Calculations on aqueous-phase [Au(NH₃)(OH)] (linear complex, total spin 0) with ωB97M-V/SMD//B3LYP-D4 with no outer waters yield an Au-NH3 bond order (Wiberg) of 0.39 and a Wiberg bond order of the Au–hydroxide bond of 0.43.
With ωB97M-V/SMD//B3LYP-D4 with no outer waters, we obtain for the monocation [Au(NH₃)(H₂O)]⁺ in water solution (linear complex, total spin 0) an Au-NH3 bond order (Wiberg) of 0.47 and a Wiberg bond index (WBI) of the Au–water bond of 0.28.